Computed values

rev-vdW-DF2 run on SiH2I2* dissociation into SiHI2* and H* on Si-terminated CoSi2(111) with 5.4 preadsorbed Co atoms per nm², surface cell area 1.12 nm² (remark: this method missed its lab check on clean surfaces' barriers; an adsorbed state may be short-lived; it may split as it lands; no saddle was found on the path) finished: proposed-path barrier height above the adsorbed initial state = 0.02 eV